Computed values

| compound | case | theory | remark | energy of the transition state relative to the gas-phase reactant [eV] |
|---|---|---|---|---|
| Ru(acac)2(CO)2* → Ru(acac)(CO)2* + acac* on Ru(0001)/CO (5.7 CO per nm²) | 1.59 nm² cell, acac: acetylacetonate | optB88-vdW//rev-vdW-DF2 | the same calculation in rev-vdW-DF2 missed its lab check on clean surfaces' barriers; a lower path may have been missed; any barrier to entering the layer is left out; DFT didn't follow the whole path | -1.75 |
| the reaction Rh(EtCp)(cod)* → Rh(cyclo[C(CHCH3)CHCHCHCH])(cod)* + H* on Rh(211) precovered with 7.9 NH per nm² | 1.78 nm² cell, cod: 1,5-cyclooctadiene | rev-vdW-DF2 | this method missed its lab check on clean surfaces' barriers; any barrier to entering the layer is left out | -0.21 |
| decomposition of surface-bound CH3CH2I to surface-bound CH3CHI and H on Mo(110) with 3.6 coadsorbed PF3 per nm² | 1.12 nm² cell | RPBE//rev-vdW-DF2 | the path may rise further; any barrier to entering the layer is left out; only an estimate, as no saddle converged; further bonds break past the saddle; the top lies below the separated reactants or products | 0.40 |
| reaction Ir(C2H4)2(acac)* → Ir(CH3C(O)CC(CH3)O)(C2H4)2* + H* on Ir(211) precovered with 2.2 Si per nm² | 1.82 nm² cell, acac: acetylacetonate | r2SCAN+rVV10//rev-vdW-DF2 | the same calculation in rev-vdW-DF2 missed its lab check on clean surfaces' barriers | -3.79 |